First-principles data

As5Ga3In4N2 in R3m, rhombohedral was studied in PBEsol, where its theoretical E_gap equals 0.0 eV.
Within HSE06, Cu2AuIn2 in P3m1 is found to have a theoretical E_gap of 0.0 eV.